Calculations on a single Al adatom on bare cubic TaN(100), distorted with rev-vdW-DF2 (remark: a soft, vacancy-free slab, unlike the real crystal) yield a shortest distance to an N atom at the transition state of the lowest-barrier hop of 2.34 Å, a saddle-point height over the outermost atom of the clean surface, lowest-energy hopping path of 1.66 Å, a Bader charge in the transition state (TS) of the easiest hop of 0.50 e and a Hirshfeld spin moment (absolute value) of the diffusing adatom at the top of the lowest hopping barrier of 0.00 Bohr magnetons.

With transition-state theory on r2SCAN+rVV10 (no better than guessing on published processes), we obtain for the initial uptake of tricarbonyl(trimethylenemethane)ruthenium after the inhibitor trimethoxy(propyl)silane (100 Pa; a layer with a one-molecule gap in each cell wherever it stays) on TiN(111) with a full O layer on the sites of the next N layer and one third of the O terminated by H, versus amorphous SiO₂ (4.1 OH/nm²) (p_precursor = 10 Pa) (remark: this method missed its lab check on sticking probabilities; first steps on ideal surfaces, not a film's selectivity; one patch of a glass that a learned potential made; the limits are for a further step that takes 1 s or no time; the reference surface relaxed to a lower form; the slab has a lower form; this approach missed its lab check on selectivity; uptake on oxidised TiN is rough) a lower bound on log₁₀(r_TiN,ox/r_SiO₂) for oxidized TiN at 150 °C of -3.0, a lower bound on log₁₀(r_TiN,ox/r_SiO₂) for oxidized TiN at 250 °C of -4.8, a lower bound on log₁₀(r_TiN,ox/r_SiO₂) for oxidized TiN at 350 °C of -6.2, an upper estimate of the log10 relative uptake rate, surface-oxidized TiN versus SiO₂, at 150 °C of 7.1, an upper estimate of the log10 relative uptake rate, surface-oxidized TiN versus SiO₂, at 250 °C of 7.5 and an upper estimate of the log10 relative uptake rate, surface-oxidized TiN versus SiO₂, at 350 °C of -1.4.

With HSE06 on r2SCAN geometries, we obtain for an O atom (bonded to 3 In and 1 Zn at 2.08 to 2.37 Å) in amorphous InGaZnO4 of low density (5.24 g/cm³) (defect-free, quenched sample 5) (remark: such values missed their lab check; a learned potential made the glass) a ¹⁷O C_Q of 4.22 MHz.

Calculations on gaseous NH2⁺ (triplet, cation of: amino radical) with ωB97X-D3(BJ) yield a harmonic frequency ω_1 (of 3 modes, lowest first) of 713 1/cm, a harmonic frequency ω_2 (of 3 modes, lowest first) of 3228 1/cm and a harmonic frequency ω_3 (of 3 modes, lowest first) of 3483 1/cm.